compound & system & theory & remark & result \\
\hline
the aqueous equilibrium [Hg(NH3)3(H2O)2]²⁺ + NH3 ⇌ [Hg(NH3)4]²⁺ + 2 H2O & - & PBE0-D3(BJ)/SMD//B3LYP-D4 with 12 explicit outer waters & the same calculation in ωB97M-V/SMD missed its lab check; the method's mean absolute error on like measurements is 2.2 log units & binding constant expressed as log10 K at 25 °C 1.6 \\
one Na atom on a free-standing octahedral (1T) TiS2 monolayer missing one S atom from the upper face and a nearest S atom from the lower face & relaxed adsorbed position, 46 atoms per periodic cell of the sheet & r2SCAN+rVV10 & - & E_vac − EF on the atom's side 5.50 eV \\
second transition state in the aqueous cleavage of the Si-O bond of Si(CH3)3-OSiH3 (a cluster model of a low-k organosilicate) by OH⁻ & 3 further explicit waters, etchant at 1 mol/L, associative path; at this point: Si-O breaks & ωB97M-V/SMD//B3LYP-D4 & - & WBI of the Si–O bond to the leaving group 0.21; IAO atomic charge at the Si centre 1.52 e; IAO partial charge of the leaving oxygen atom -1.05 e \\
amorphous TiO2 surface with an OH density of 4.1 nm⁻² & reaction O-H* + MoCl5 → O-MoCl4* + HCl at a full inhibitor layer of acetic acid (bound by AcOH + OH* → C2H3O2* + H2O; 4.1 per nm²), less one molecule per cell,, 1.46 nm² supercell, gas pressure 10 Pa & transition-state theory on r2SCAN+rVV10 & not checked against measurements; from a constrained structure, not a true saddle; one patch of a glass that a learned potential made; with estimated vibrations & log10 of the net turnover frequency in s⁻¹ at 250 °C, neglecting competing reactions 4.1; log10 of the net turnover frequency in s⁻¹ at 400 °C, neglecting competing reactions 4.1; log10 of the net turnover frequency in s⁻¹ at 550 °C, neglecting competing reactions 3.8 \\